Compound; Space group; Functional; Volume-specific absorption cross-section σ_abs/V of a small sphere in H₂O (400–700 nm) [μm²/μm³]; Volume-specific absorption cross-section σ_abs/V of a small sphere in H₂O (700–1350 nm) [μm²/μm³]
Mo₂MnSnN; P4/mmm; r²SCAN; 15; 4.5
Fe₂Ir₃Zn; P4/mmm; r²SCAN; 9.5; 4.4
Sc₄RhCu₃; Pmmm; r²SCAN; 25; 8.2
Ni₄Rh₅; I4/mmm; r²SCAN; 9.3; 2.2
Sc₂Hf₃ZrN₆; C2/m; r²SCAN; 58; 1.3
YRhAl₄; Cmcm; r²SCAN; 14; 4.5
ZrMn2Al5; I4/mmm; r²SCAN; 12; 4.3
Ni₂Cu₃In; P6/mmm; r²SCAN; 19; 5.8